TiRh₂Cu [No. 123] by a learned potential, quasi-harmonic to first order, on a structure that the potential relaxed and DFT didn't -> thermal expansion along c at 300 K by a learned potential 0.7 10⁻⁶/K